SevenNet-0 (machine-learned potential) gives Ti2MoGe2 [No. 127] a bulk modulus B0 of 150 GPa. DFT-LDA predicts that Cs4BeP2 [No. 166] has a bulk modulus B0 of 18 GPa. PET-OMat-S (machine-learned potential) predicts that chalcopyrite silver aluminum sulfide has a bulk modulus B0 of 64 GPa. Stillinger-Weber (force field) predicts that Cd4Hg4Se2TeS5 [Cm] has a bulk modulus B0 of 58 GPa.